DFT results

At the PBE+D3 level, a S_As center in rhombohedral AsBeGeP in R3m (14.3% S) shows a DOS near EF (about ±0.4 eV) of 0.122 states/eV per atom. At the GGA-PBE level, a Fe_Ni center in tetragonal Ti-Ni-Cu-Zn compound TiNiCuZn in P4mm (12.5% Fe) shows a DOS near EF (about ±0.4 eV) of 0.762 states/eV per atom. At the WC level, D03 CoFe3 in Fm-3m shows a DOS near EF (about ±0.4 eV) of 0.704 states/eV per atom, a spin polarization near EF of -2.08 % and a max. atomic spin moment ms of 2.622 μB. At the rev-vdW-DF2 level, a neutral Ta vacancy in TaWS2Se2 in P3m1 (24-atom cell) shows a DOS near EF (about ±0.4 eV) of 0.207 states/eV per atom.